Calculated properties

With r2SCAN, we obtain for SiTaTi in P4/nmm, #129 a ρ of 8.609 g/cm3, an average distance from each atom to its closest neighbor of 2.604 Å, a unit-cell parameter a of 3.739 Å, a c-axis lattice parameter of 7.090 Å and a mean bond length between the Ti site and its 5 nearest neighbours of 2.685 Å.

Calculations on O$_4$Sc$_5$Y$_3$ in C2, #5 with r2SCAN yield a ρ of 4.433 g/cm3, an average distance from each atom to its closest neighbor of 2.237 Å, a unit-cell parameter a of 6.417 Å, a b lattice parameter of 10.12 Å, a c-axis lattice parameter of 6.412 Å and a ∠(a, c) of the conventional cell of 92.72 °.

With PBEsol, we obtain for K2SrO2 in P-3m1 (remark: doubtful) a ρ of 2.942 g/cm3 and a c-axis lattice parameter of 8.987 Å.

With r2SCAN, we obtain for Al$_2$CoSi in P6$_3$/mmc, #194 a ρ of 4.466 g/cm3, an average distance from each atom to its closest neighbor of 2.397 Å, a unit-cell parameter a of 4.002 Å, a c-axis lattice parameter of 7.557 Å and a mean bond length between the Co site and its 3 nearest neighbours of 2.311 Å.

With HSE06, we obtain for AsNa$_3$Sb$_2$Sr$_3$ in P-62m, #189 a ρ of 3.940 g/cm3, an average distance from each atom to its closest neighbor of 3.159 Å, a unit-cell parameter a of 8.140 Å, a c-axis lattice parameter of 4.776 Å and a mean bond length between the Sr site and its 11 nearest neighbours of 3.593 Å.

With r2SCAN, we obtain for MAX-phase CGaZr$_2$ a ρ of 6.449 g/cm3, an average distance from each atom to its closest neighbor of 2.471 Å, a unit-cell parameter a of 3.333 Å, a c-axis lattice parameter of 14.14 Å and a mean bond length between the Zr site and its 3 nearest neighbours of 2.303 Å.

Calculations on SrNiPtZn2 in Cmcm with r2SCAN yield a ρ of 8.481 g/cm3, an average distance from each atom to its closest neighbor of 2.600 Å, a unit-cell parameter a of 5.959 Å, a b lattice parameter of 10.45 Å, a c-axis lattice parameter of 5.939 Å and a mean bond length between the Pt site and its 5 nearest neighbours of 2.561 Å.

When SSn (orthorhombic, Pnma) is measured, the density is 5.08 g/cm³. With r²SCAN+rVV10, we obtain for SSn in P6$_3$mc, #186 a ρ of 4.773 g/cm3, an average distance from each atom to its closest neighbor of 2.607 Å, a unit-cell parameter a of 3.910 Å, a c-axis lattice parameter of 15.84 Å and a mean bond length between the S site and its 3 nearest neighbours of 2.607 Å.

Calculations on MnIr in Pmma with r2SCAN (remark: not the ground state; doubtful) yield a ρ of 16.63 g/cm3, an average distance from each atom to its closest neighbor of 2.515 Å, a unit-cell parameter a of 4.116 Å, a b lattice parameter of 2.638 Å, a c-axis lattice parameter of 4.546 Å and a mean bond length between the Mn site and its 12 nearest neighbours of 2.584 Å.

Calculations on FeW in Cmmm, #65 with PBEsol yield a ρ of 15.43 g/cm3, an average distance from each atom to its closest neighbor of 2.572 Å, a unit-cell parameter a of 3.611 Å, a b lattice parameter of 11.71 Å, a c-axis lattice parameter of 3.661 Å and a mean bond length between the W site and its 12 nearest neighbours of 2.635 Å.

With r2SCAN, we obtain for YCoNi3Sn in P2/m (remark: doubtful: a missing or small moment may come from starting with too little spin, or none) a ρ of 8.219 g/cm3, an average distance from each atom to its closest neighbor of 2.500 Å, a unit-cell parameter a of 4.986 Å, a b lattice parameter of 4.060 Å, a c-axis lattice parameter of 5.042 Å and a ∠(a, c) of the conventional cell of 118.8 °.

Calculations on CNTaV in P6$_3$mc, #186 with r2SCAN yield a ρ of 10.63 g/cm3, an average distance from each atom to its closest neighbor of 2.102 Å, a unit-cell parameter a of 3.033 Å, a c-axis lattice parameter of 10.12 Å and a mean bond length between the V site and its 6 nearest neighbours of 2.141 Å.

Calculations on Fe$_3$GaIr$_4$ in P4/mmm, #123 with r2SCAN yield a ρ of 15.32 g/cm3, an average distance from each atom to its closest neighbor of 2.606 Å, a unit-cell parameter a of 4.255 Å, a c-axis lattice parameter of 6.023 Å and a mean bond length between the Ir site and its 14 nearest neighbours of 2.779 Å.

Calculations on AlBiGaP in Pmm2, #25 with r2SCAN yield a ρ of 5.443 g/cm3, an average distance from each atom to its closest neighbor of 2.498 Å, a unit-cell parameter a of 4.155 Å, a b lattice parameter of 4.159 Å, a c-axis lattice parameter of 5.943 Å and a mean bond length between the Bi site and its 4 nearest neighbours of 2.676 Å.

As measured, unstrained W (β (A15, Cr3Si type), Pm-3n) has a density of 19.1 g/cm³ (pycnometric). With r2SCAN, we obtain for W in Pm-3n, #223 (+2.4% biaxial strain parallel to (110)) a ρ of 18.42 g/cm3, an average distance from each atom to its closest neighbor of 2.607 Å, a distance from tungsten to the closest atom in its first coordination shell of 2.531 Å, a longest W–X distance (X = first-shell neighbor) of 3.173 Å and a perpendicular strain ε$_⊥$ along the (110) normal of -1.992 %.

With PBEsol, we obtain for Ba$_6$Co$_2$Ge$_3$Ni in Cm, #8 a ρ of 5.005 g/cm3, an average distance from each atom to its closest neighbor of 2.823 Å, a unit-cell parameter a of 7.318 Å, a b lattice parameter of 12.68 Å, a c-axis lattice parameter of 9.056 Å and a ∠(a, c) of the conventional cell of 105.8 °.

With r2SCAN, we obtain for AgPt$_2$V in P4/mmm, #123 a ρ of 15.09 g/cm3, an average distance from each atom to its closest neighbor of 2.669 Å, a unit-cell parameter a of 2.775 Å, a c-axis lattice parameter of 7.844 Å and a mean bond length between the Pt site and its 12 nearest neighbours of 2.777 Å.

Calculations on Zr2Ti2SiGe in Imma with r2SCAN yield a ρ of 5.866 g/cm3, an average distance from each atom to its closest neighbor of 2.720 Å, a unit-cell parameter a of 5.397 Å, a b lattice parameter of 5.397 Å, a c-axis lattice parameter of 14.73 Å and a mean Si–neighbor distance (9 nearest neighbors) of 2.750 Å.

Calculations on Ga$_5$InP$_7$Sc in R3m, #160 with r2SCAN yield a ρ of 3.944 g/cm3, an average distance from each atom to its closest neighbor of 2.395 Å, a unit-cell parameter a of 3.932 Å, a c-axis lattice parameter of 68.40 Å and a mean bond length between the P site and its 4 nearest neighbours of 2.422 Å.

With HSE06, we obtain for IO$_2$SbSn in I4mm, #107 a ρ of 6.342 g/cm3, an average distance from each atom to its closest neighbor of 2.472 Å, a unit-cell parameter a of 3.868 Å, a c-axis lattice parameter of 13.98 Å and a mean bond length between the Sn site and its 4 nearest neighbours of 2.300 Å.

Calculations on Au$_2$BaCaP$_2$ in P-3m1, #164 with r2SCAN yield a ρ of 7.579 g/cm3, an average distance from each atom to its closest neighbor of 2.760 Å, a unit-cell parameter a of 4.343 Å, a c-axis lattice parameter of 8.492 Å and a mean bond length between the Au site and its 3 nearest neighbours of 2.509 Å.

Calculations on Cu$_2$Na$_2$SnTe$_4$ in C2/m, #12 with r2SCAN yield a ρ of 5.510 g/cm3, an average distance from each atom to its closest neighbor of 2.797 Å, a unit-cell parameter a of 15.98 Å, a b lattice parameter of 4.144 Å, a c-axis lattice parameter of 8.120 Å and a ∠(a, c) of the conventional cell of 116.0 °.

Calculations on GdMn$_3$Ti$_2$ in P4/mmm, #123 with PBEsol (remark: not the ground state) yield a ρ of 7.806 g/cm3, an average distance from each atom to its closest neighbor of 2.605 Å, a unit-cell parameter a of 3.059 Å, a c-axis lattice parameter of 9.496 Å and a mean bond length between the Gd site and its 14 nearest neighbours of 3.022 Å.

With HSE06, we obtain for CaP4 in P21/c a ρ of 2.356 g/cm3, an average distance from each atom to its closest neighbor of 2.303 Å, a unit-cell parameter a of 5.738 Å, a b lattice parameter of 5.222 Å, a c-axis lattice parameter of 7.781 Å and a ∠(a, c) of the conventional cell of 97.59 °.

With r2SCAN, we obtain for Lu2PdAl6 in P-3m1 a ρ of 6.260 g/cm3, an average distance from each atom to its closest neighbor of 2.651 Å, a unit-cell parameter a of 5.691 Å, a c-axis lattice parameter of 5.846 Å and a mean bond length between the Lu site and its 18 nearest neighbours of 3.293 Å.

With HSE06, we obtain for ClCs$_2$ORb in P4/mbm, #127 a ρ of 3.748 g/cm3, an average distance from each atom to its closest neighbor of 2.991 Å, a unit-cell parameter a of 7.957 Å, a c-axis lattice parameter of 5.637 Å and a mean bond length between the Cs site and its 2 nearest neighbours of 2.903 Å.

With r2SCAN, we obtain for AlGa$_2$In$_2$P$_5$ in I-4m2, #119 a ρ of 4.095 g/cm3, an average distance from each atom to its closest neighbor of 2.411 Å, a unit-cell parameter a of 3.976 Å, a c-axis lattice parameter of 28.27 Å and a mean bond length between the P site and its 4 nearest neighbours of 2.441 Å.

With r2SCAN, we obtain for CdMgSSe in P3m1, #156 a ρ of 3.988 g/cm3, an average distance from each atom to its closest neighbor of 2.536 Å, a unit-cell parameter a of 4.187 Å, a c-axis lattice parameter of 20.38 Å and a mean bond length between the Mg site and its 4 nearest neighbours of 2.543 Å.

Calculations on IrAg2Co3 in P2/m with r2SCAN yield a ρ of 11.65 g/cm3, an average distance from each atom to its closest neighbor of 2.520 Å, a unit-cell parameter a of 4.501 Å, a b lattice parameter of 2.783 Å, a c-axis lattice parameter of 6.720 Å and a ∠(a, c) of the conventional cell of 98.02 °.

Calculations on Ag$_9$Au in P4/mmm, #123 with r2SCAN yield a ρ of 11.21 g/cm3, an average distance from each atom to its closest neighbor of 2.878 Å, a unit-cell parameter a of 2.878 Å, a c-axis lattice parameter of 20.89 Å and a mean bond length between the Au site and its 12 nearest neighbours of 2.910 Å.

With r2SCAN, we obtain for B$_4$N$_5$Sc in I-4m2, #119 a ρ of 3.649 g/cm3, an average distance from each atom to its closest neighbor of 1.639 Å, a unit-cell parameter a of 2.679 Å, a c-axis lattice parameter of 20.06 Å and a mean bond length between the B site and its 4 nearest neighbours of 1.603 Å.

Calculations on BGa$_3$N$_4$ in P-43m, #215 with r2SCAN yield a ρ of 5.827 g/cm3, an average distance from each atom to its closest neighbor of 1.752 Å, a unit-cell parameter a of 4.285 Å, a mean B–neighbor distance (4 nearest neighbors) of 1.641 Å and a mean Ga–neighbor distance (4 nearest neighbors) of 1.937 Å.